Calculated properties

compound, symmetry, theory, "electrons per atom (filled shells, Cu 3d)", "band centre from the valence band top (filled shells, Cu 3d) [eV]", "electrons per atom (filled shells, Se 4p)", "band centre from the valence band top (filled shells, Se 4p) [eV]", "electrons per atom (filled shells, F 2p)", "band centre from the valence band top (filled shells, F 2p) [eV]"
CuSe6F2, P-1, r2SCAN+rVV10, 9.3, -2.79, 3.8, -3.17, 5.7, -4.12